Calculated properties

According to r2SCAN+rVV10, tetragonal Cs2Li2TiSe4 in P4_2/mcm has a heat of formation of -1.51 eV atom⁻¹.

According to r2SCAN, ScPdAs in P63mc (no spin) has a density of 7.07 g/cc, a cohesive energy Ec of 4.80 eV atom⁻¹ and a density of states at the Fermi level of 0.029 per eV per atom.

At the r2SCAN level, K2Os2O9 in R-3 shows a total magnetic moment per atom of 0.00 μ_B/atom.

At the r2SCAN, contact part level, orthorhombic Li2NiFe2O5 in Cmcm (element: Fe) shows a Fe contact hyperfine field Bc of 30.7 T.